formula & symmetry & system & method & remark & result \\
\hline
cubic InAs (indium(III) arsenide) & No. 216 & in shear on (001) along [100], other stresses relaxed & r²SCAN & past the peak, where the crystal may have given way & shear-induced dilatation at 31.5% shear strain -9.7 % \\
Mo (molybdenum) & No. 229 & ordered alloy with nickel at a site fraction x = 1/16 on the molybdenum sublattice, neutral Mo15Ni cell of symmetry Pm-3m, in tension along [100], other stresses relaxed & r²SCAN & - & volumetric strain at a tensile strain of 1% 0.4 %; volumetric strain at a tensile strain of 2.5% 1.1 %; volumetric strain at a tensile strain of 5% 2.2 %; volumetric strain at a tensile strain of 7.5% 3.1 %; volumetric strain at a tensile strain of 10% 4.0 %; volumetric strain at a tensile strain of 11.2% 4.2 % \\
Ru & P63/mmc & ordered alloy with Ni on 1 of 16 Ru sites, neutral Ru15Ni cell of symmetry P-6m2, in tension along [0001], other stresses relaxed & r²SCAN & run without spin, though a magnetic state lies lower at the highest stress & volumetric strain at a tensile strain of 1% 0.5 %; volumetric strain at a tensile strain of 2.5% 1.4 %; volumetric strain at a tensile strain of 5% 2.9 %; volumetric strain at a tensile strain of 7.5% 4.5 %; volumetric strain at a tensile strain of 8.8% 5.2 %; volumetric strain at a tensile strain of 10% 5.9 % \\
GaN (gallium(III) nitride) & No. 186 & ordered alloy with indium at a site fraction x = 1/4 on the gallium sublattice, wurtzite structure, neutral Ga3InN4 cell of symmetry P3m1, In fills whole (0001) planes, in shear on (10-10) along [-12-10], other stresses relaxed & r²SCAN & - & shear-induced dilatation at 1.4% shear strain 0.0 %; shear-induced dilatation at 3.5% shear strain 0.0 %; shear-induced dilatation at 7% shear strain -0.1 %; shear-induced dilatation at 10.5% shear strain -0.3 %; shear-induced dilatation at 14% shear strain -0.5 %; shear-induced dilatation at 17.5% shear strain -0.8 % \\
cubic CuI (copper iodide) & No. 216 & in tension along [111], other stresses relaxed & r²SCAN & - & volumetric strain at a tensile strain of 13.8% 7.7 %; volumetric strain at a tensile strain of 14.4% 8.5 %; volumetric strain at a tensile strain of 15% 17.1 % \\
cubic HfN (hafnium mononitride) & No. 225 & in shear on (111) along [11-2], other stresses relaxed & r²SCAN & - & shear-induced dilatation at 21% shear strain 3.6 %; shear-induced dilatation at 24.5% shear strain 5.0 % \\
trigonal Al$_3$Pd$_2$ & No. 164 & D513 structure, in shear on (0001) along [-12-10], other stresses relaxed & r²SCAN & the indices depend on the axes' setting, which may be turned 180° about c from the usual one & shear-induced dilatation at 18.4% shear strain 0.7 %; shear-induced dilatation at 18.8% shear strain 0.7 %; shear-induced dilatation at 19.2% shear strain 0.6 %; shear-induced dilatation at 21% shear strain -1.9 % \\
orthorhombic ZrO$_2$ (zirconium dioxide) & No. 29 & polar orthorhombic structure, axes b < c < a, in tension along [100], other stresses relaxed & r²SCAN & - & volumetric strain at a tensile strain of 1% 0.5 %; volumetric strain at a tensile strain of 2.5% 1.5 %; volumetric strain at a tensile strain of 3.8% 2.4 %; volumetric strain at a tensile strain of 4.4% 2.9 %; volumetric strain at a tensile strain of 5% 3.6 %; volumetric strain at a tensile strain of 5.3% 4.0 % \\
PtAl2 & Fm-3m & fluorite-type structure, in uniaxial strain normal to (111), lateral lattice held & r²SCAN & - & volumetric strain at a tensile strain of 1.2% 1.2 %; volumetric strain at a tensile strain of 3% 3.0 %; volumetric strain at a tensile strain of 6% 6.0 %; volumetric strain at a tensile strain of 9% 9.0 %; volumetric strain at a tensile strain of 12% 12.0 %; volumetric strain at a tensile strain of 15% 15.0 % \\
Si & P63/mmc & hexagonal-diamond structure, in tension along [2-1-10], other stresses relaxed & r²SCAN & - & volumetric strain at a tensile strain of 26.2% 7.0 % \\
cubic AuAl$_2$ (purple gold) & No. 225 & fluorite-type structure, in shear on (111) along [11-2], other stresses relaxed & r²SCAN & past the first instability in r2SCAN & shear-induced dilatation at 21% shear strain 0.8 %; shear-induced dilatation at 24.5% shear strain 1.4 %; shear-induced dilatation at 28% shear strain 2.2 %; shear-induced dilatation at 31.5% shear strain 3.5 % \\
cubic NbN (niobium mononitride) & No. 225 & under a constant hydrostatic pressure of 4 GPa, in tension along [111], other stresses relaxed, stress and strain counted from the hydrostatic state & r²SCAN & in r2SCAN the structure is unstable, or nearly so, even before it's strained & volumetric strain at a tensile strain of 30% 10.0 %; volumetric strain at a tensile strain of 32.5% 11.3 %; volumetric strain at a tensile strain of 35% 13.0 %; volumetric strain at a tensile strain of 37.5% 14.8 %; volumetric strain at a tensile strain of 40% 16.5 %; volumetric strain at a tensile strain of 42.5% 18.3 % \\